{"compound": "the gas-phase reaction SnH2I2 → SnH2I + I", "method": "a collision-limit estimate on ωB97M-V//PBE0-D3(BJ)", "remark": "not checked against measurements", "log10 of an upper bound on the high-pressure rate constant in s⁻¹ (200 °C)": -10.4, "log10 of an upper bound on the high-pressure rate constant in s⁻¹ (300 °C)": -5.7, "log10 of an upper bound on the high-pressure rate constant in s⁻¹ (400 °C)": -2.3}
{"compound": "gaseous SnMe3Cl", "system": "name: chlorotrimethyltin", "method": "binary-encounter-Bethe (BEB) theory on Hartree-Fock orbitals with an ωB97M-V threshold", "remark": "not checked against measurements", "total electron-impact ionization cross section at 70 eV [Å²]": 16.0, "total electron-impact ionization cross section at 100 eV [Å²]": 15.3, "total electron-impact ionization cross section at 200 eV [Å²]": 11.7, "total electron-impact ionization cross section at 500 eV [Å²]": 6.69, "total electron-impact ionization cross section at 1000 eV [Å²]": 4.00}
{"compound": "InP (indium(III) phosphide)", "space_group": "F-43m", "system": "under a constant hydrostatic pressure of 8 GPa, in tension along [100], other stresses relaxed, stress and strain counted from the hydrostatic state", "method": "RPBE", "remark": "past the first instability in r2SCAN", "true tensile stress (at 35% tensile strain) [GPa]": 18.0}
{"compound": "GaN (gallium(III) nitride)", "space_group": "P6₃mc", "system": "wurtzite structure, under a constant hydrostatic pressure of 8 GPa, in tension along [2-1-10], other stresses relaxed, stress and strain counted from the hydrostatic state", "method": "DFT-r2SCAN", "transverse strain (along [0001], at 15% tensile strain) [%]": -3.1, "transverse strain (along [0001], at 17.5% tensile strain) [%]": -3.8, "transverse strain (along [0001], at 20% tensile strain) [%]": -4.5, "transverse strain (along [0001], at 22.5% tensile strain) [%]": -5.2, "transverse strain (along [0001], at 23.8% tensile strain) [%]": -5.6}
{"compound": "bare α-Al2O3(0001)", "system": "O atom (bonded to C, and to Al of the surface) of intact adsorbed acetone, coverage 0.73 per nm²", "method": "r2SCAN+rVV10", "bond length O-C [Å]": 1.24, "bond length O-Al (to the surface) [Å]": 1.87, "height above the adsorbate-free surface's top heavy atom [Å]": 2.2}
{"compound": "gas-phase dissociative electron attachment e⁻ + CF3C≡CH → CF3CC + H⁻", "system": "parent molecule: 3,3,3-trifluoropropyne", "method": "CCSD(T)//ωB97X-D3(BJ)", "remark": "not checked against measurements", "thermochemical threshold energy at 0 K [eV]": 5.04}
{"compound": "the aqueous reaction HF + SiF3(N(SiH3)2) → SiF4 + SiH3(NHSiH3)", "system": "undissociated molecules at 1 mol/L in pure water, no explicit solvent", "method": "LC-ωPBE-D3(BJ)/SMD//B3LYP-D4", "remark": "checked against only a few measurements; the continuum hydrates HF too weakly", "Gibbs energy of reaction at 25 °C [kJ/mol]": -43.2}
{"compound": "amorphous Ta₂O₅ with 4.7 OH/nm²", "system": "reaction Ru(dmbd)(CO)3 → Ru(dmbd)(CO)2* + CO (Ru(dmbd)(CO)3 = tricarbonyl(2,3-dimethylbutadiene)ruthenium), 1.27 nm² cell, gas at 10 Pa", "method": "transition-state theory on rev-vdW-DF2//r2SCAN+rVV10", "remark": "not checked against measurements; one patch of a glass that a learned potential made; other bonds change too; the slab has a lower form", "Arrhenius activation energy of desorption of the gaseous product (250 °C) [eV]": 0.13, "log10 of the rate constant of desorption of the gaseous product in s⁻¹ (250 °C)": 12.9}